Al2CoMn2B2(100) surface (space group Cmmm, no. 65), 4.3 Å thick film; HSE12s; computed bandgap energy: 0.00 eV
HfSe5 (space group Cmcm, no. 63), 2D sheet, 2-layer; r²SCAN+D3(BJ); computed bandgap energy: 0.00 eV